formula & case & functional & remark & core-level O 1s binding-energy shift (relative to its element's mean in the defect-free film) [eV] \\
\hline
InGaZnO$_{4}$ in a low-density amorphous state at 4.75 g/cm³ & O atom (neighbours Ga at 1.92 Å (which has 4 O), In at 2.16 Å (5 O), In at 2.26 Å (5 O), In at 2.49 Å (5 O); 2.73 Å from the defect) at an O vacancy holding one H (charge +1; as H on metal; the missing O was bonded to 2 In, 1 Ga and 1 Zn; nearest metals Ga at 2.0 Å, In at 2.0 Å, In at 2.5 Å, Zn at 2.8 Å and Zn at 3.5 Å) & r2SCAN ΔSCF & not checked against measurements; a learned potential made the glass; without the cell's charged background, about 0.2 eV higher per unit of positive charge & 0.73 \\